| Formula | Symmetry | Theory | Remark | net spin moment [μB per atom] |
|---|---|---|---|---|
| ScCoRh | Imma | DFT (PBE) | doubtful | 0.22 |